Computed values

the reaction Ru(dmpd)2* → Ru(CH3C(CH)CHC(CH2)CH3)(dmpd)* + H* on Ru(0001) precovered with 3.8 NH per nm², 1.59 nm² cell, dmpd: 2,4-dimethylpentadienyl by r2SCAN+rVV10//rev-vdW-DF2 (remark: the same calculation in rev-vdW-DF2 missed its lab check on clean surfaces' barriers; any barrier to entering the layer is left out) -> energy of the transition state relative to the gas-phase reactant -1.01 eV
HCOOH* dissociation to CHOH* + O* on N(CH$_{3}$)$_{2}$/Mo(110) with 2.7 N(CH$_{3}$)$_{2}$ species/nm², cell cross-section 1.12 nm^2 by RPBE//rev-vdW-DF2 (remark: the barrier may be too high, as the path starts above the reactants' lowest state; any barrier to entering the layer is left out) -> energy of the transition state relative to the gas-phase reactant -0.24 eV
surface reaction N$_{2}$O_ads → NO_ads + N_ads on Rh(111) with 9.9 × 10¹⁴ cm⁻² of preadsorbed O, cell cross-section 1.01 nm^2 by RPBE//rev-vdW-DF2 (remark: the barrier may be far too high, as the path may not begin at the reactant's lowest pose; the layer rearranges into a higher form than its reference, and a lower one may exist; the search may have missed a lower arrangement of the layer; the saddle is mainly another motion than the bond's breaking) -> energy of the transition state relative to the gas-phase reactant 1.95 eV
chd(ads) → cyclo[CH$_{2}$CHCHCHCHCH](ads) + H(ads) on CO-precovered Ir(111) (5.8 CO per nm²), 1.03 nm² cell, chd: 1,3-cyclohexadiene by r2SCAN+rVV10//rev-vdW-DF2 (remark: the same calculation in rev-vdW-DF2 missed its lab check on clean surfaces' barriers; the layer rearranges into a higher form than its reference, and a lower one may exist; any barrier to entering the layer is left out) -> energy of the transition state relative to the gas-phase reactant -1.76 eV